We ran ωB97M-V//PBE0-D3(BJ) on the gas-phase reaction TiI3 → TiI2 + I (remark: not checked against measurements; unsure, as CCSD(T) disagrees) and found that its ΔH$_{rxn}$ at 298 K is 249.5 kJ mol⁻¹.
When the gas-phase reaction CH3C(O)OH + Si(NH2)(OSiH3)3 → NH3 + Si(OSiH3)3(OC(O)(CH3)) (second reactant: a molecular model of an amino group on oxide; surface modeled: silicon oxynitride) is calculated with PBE0-D3(BJ)//ωB97X-D3(BJ) (remark: not checked against measurements), the heat of reaction ΔH at 298 K is -39.5 kJ mol⁻¹.